Calculated properties

Calculations on silver at the gallium position (Ag_{Ga}) in monoclinic gallium oxide (charge +1, spin 1/2, on the Ga site with 6 O at a mean 2.00 Å, about C1 symmetry, nucleus: Ag with 6 O at 1.98 to 2.22 Å, part of the defect, 2.15 Å from the atom with the most spin) with HSE06 (remark: transition-metal guests' couplings missed their lab check; the orbital term is left out, and may be large) yield an axial ¹⁰⁷Ag hyperfine coupling b (A∥ = a + 2b) of -22.6 MHz.
With LAK on r2SCAN geometries, we obtain for an O atom (bonded to 1 Ga and 2 Zn; 2.85 Å from the defect) at interstitial H (charge -1; as a hydroxyl; nearest metals Ga at 2.3 Å, Zn at 2.4 Å, Ga at 2.6 Å, Ga at 2.7 Å and Zn at 2.8 Å) in amorphous Ga-Zn-O with Ga:Zn = 1:2 (remark: such values missed their lab check; a learned potential made the glass; it may ionize in a larger cell; metals trap two of the electrons, and in HSE06 such forms are almost never as stable as charge +1) a quadrupole coupling C_Q of ¹⁷O of 4.12 MHz.
With HSE06 on r2SCAN geometries, we obtain for an O atom (bonded to 3 Ga; 3.00 Å from the defect) at an O vacancy holding one H (charge +1; as H on metal; the missing O was bonded to 1 In and 2 Ga; nearest metals Ga at 1.9 Å, In at 2.3 Å, Ga at 2.5 Å, Ga at 2.8 Å and Ga at 3.5 Å) in amorphous In-Ga-O with In:Ga = 1:2 (remark: such values missed their lab check; a learned potential made the glass) a quadrupole coupling C_Q of ¹⁷O of 5.98 MHz.
Calculations on one Zr atom on free-standing monolayer 1H-MoS2 with Re in place of one Mo with HSE06+rVV10 on r2SCAN+rVV10 geometries (remark: the same calculation in r2SCAN+rVV10 missed its lab check) yield an energy relative to the free atom (at the transition state for passing through) of -2.43 eV and an energy relative to an adatom on the pristine sheet (at the transition state for passing through) of 0.69 eV.
Calculations on an isolated 1.13 nm thick (111) slab of Pt (platinum) (Fm3̄m) (5 atomic planes, ordered array of 7.5 O adatoms per nm² on the upper surface) with r2SCAN on rescaled PBEsol geometries (remark: this method missed its lab check on elements' work functions) yield a work function (mean of the top and bottom faces) of 5.95 eV.
Calculations on platinum at the gallium position (Pt_{Ga}) in cubic gallium arsenide (charge +1, spin 1, about Cs symmetry, nucleus: As with 4 Ga at 2.45 to 2.46 Å, 6.18 Å from the atom with the most spin) with PBEsol on HSE06 geometries (remark: the ground state is unsure; sensitive to the k-mesh; the isotropic part lacks core polarization; in a test radical the isotropic part was over 25% off the all-electron value) yield an isotropic ⁷⁵As hyperfine coupling a of 22.5 MHz and an axial ⁷⁵As hyperfine coupling b (A∥ = a + 2b) of 4.11 MHz.
With binary-encounter-Bethe (BEB) theory on Hartree-Fock orbitals with an ωB97M-V threshold, we obtain for gaseous Ni(dmap) (name: (1-dimethylamino-2-propoxo)nickel) (remark: not checked against measurements; Hartree-Fock's electronic state differs from DFT's, so it's rougher) a total electron-impact ionization cross section at 8 eV of 0.679 Å², a total electron-impact ionization cross section at 10 eV of 1.60 Å², a total electron-impact ionization cross section at 12 eV of 2.42 Å², a total electron-impact ionization cross section at 15 eV of 3.90 Å², a total electron-impact ionization cross section at 20 eV of 7.39 Å² and a total electron-impact ionization cross section at 30 eV of 12.9 Å².
With optB86b-vdW on r2SCAN geometries, we obtain for ruthenium at the niobium position (Ru_{Nb}) in NbAl₃ (niobium trialuminide) (I4/mmm) (Δμ_i ≤ 0 and vacancy E_f ≥ 0 as the only bounds on the rich limits, no limits from other compounds) (remark: not checked against measurements) a solution energy (Nb-rich, Ru from bulk Ru) of 0.62 eV and a solution energy (Al-rich, Ru from bulk Ru) of -1.06 eV.
With LAK on r2SCAN geometries, we obtain for an In atom (bonded to 4 O; 3.99 Å from the defect) at interstitial H (charge +1; as a hydroxyl; nearest metals Ga at 2.5 Å, In at 2.7 Å, Zn at 2.8 Å, Ga at 3.1 Å and In at 3.1 Å) in amorphous In-Ga-Zn oxide (In:Ga:Zn = 3:2:1) (remark: such values missed their lab check, which had only other elements; a learned potential made the glass; includes a lasting rearrangement of the glass) a quadrupole coupling C_Q of ¹¹⁵In of -139 MHz.
Calculations on a hafnium–arsenic defect pair (Hf_{Si}–As_{Si}) in quartz (silica) (P3₂21) (charge 0, spin 1/2, about C1 symmetry, nucleus: O with 1 As at 1.72 Å and 1 Hf at 1.97 Å, 1.72 Å from the atom with the most spin) with HSE06 (remark: this charge is never the stable one) yield a net p spin on the atom (in its PAW sphere) of 0.021 electrons.
Calculations on the gas-phase reaction GeH₄ + HBr → GeH₃Br + H₂ with ωB97X-D3(BJ) yield a Ge-H distance (reacting bond in the first reactant) of 1.53 Å, a Ge-H Mayer bond order (reacting bond in the first reactant) of 0.96, a Hirshfeld charge on the Ge in the first reactant of 0.24 e, a H-Br distance (reacting bond in the second reactant) of 1.42 Å and a H-Br Mayer bond order (reacting bond in the second reactant) of 0.99.
Calculations on Sb on Te's site in zinc-blende CdTe (F-43m) with DD-RSH-CAM (remark: a lower state may be missing; this method missed its lab check on levels) yield a zero phonon line (electron capture at charge 0) of 1.36 eV, a relaxation energy (electron capture at charge 0) of 0.28 eV, a mean phonon energy (electron capture at charge 0) of 16 meV, a lower bound on the Huang Rhys factor (electron capture at charge 0) of 17.5, a classical barrier to nonradiative capture (electron capture at charge 0) of 1.04 eV and an emission peak if radiative (electron capture at charge 0) of 1.08 eV.
Calculations on an O atom (bonded to 4 Zn at 1.89 to 2.06 Å) in a-In–Ga–Zn–O with cation ratio In:Ga:Zn = 1:1:4 (sample 5, generated by quenching, no defect introduced) with LAK on r2SCAN geometries (remark: such values missed their lab check; a learned potential made the glass) yield a quadrupole coupling C_Q of ¹⁷O of 1.15 MHz.
With transition-state theory on RPBE with r2SCAN+rVV10's prefactor, we obtain for a single aluminum adatom on molybdenum (110) subjected to 1.5% in-plane biaxial compression (remark: not checked against measurements) a rate per path of hopping in the easiest direction (25 °C) of 170000 s⁻¹, a rate per path of hopping in the easiest direction (100 °C) of 5.2e+06 s⁻¹, a rate per path of hopping in the easiest direction (250 °C) of 2.6e+08 s⁻¹ and a rate per path of hopping in the easiest direction (400 °C) of 2.3e+09 s⁻¹.
Calculations on Al on La's site next to Y on La's site in hexagonal La2O3 (P-3m1) (charge -1, spin 1/2, about Cs symmetry) with DD-PBE0 on HSE06 geometries yield a net spin on all the Al atoms of 0.00 electrons, a net spin on all the La atoms of 0.43 electrons, a net spin on all the O atoms of 0.46 electrons and a net spin on all the Y atoms of 0.11 electrons.
Calculations on the reaction Ga(CH3)2* → GaCH3* + CH3* (decomposition of an adsorbed fragment; the group's CH3 moves to a surface Ge atom that is three or more bonds from its site, and its Ga atom bonds to a surface Ge atom that is bonded to its site) at neighbouring atoms of two dimers in one row (Ge-Ga(CH3)2 and Ge-CH3) on otherwise unpassivated Ge(001)-(2×1) (2.56 nm² supercell) with HSE06-D3(BJ)//r2SCAN+rVV10 (remark: not checked against measurements; the surface rearranged as it relaxed) yield a reaction energy of -0.44 eV and a reaction energy (to the product, at the best site found) of -0.74 eV.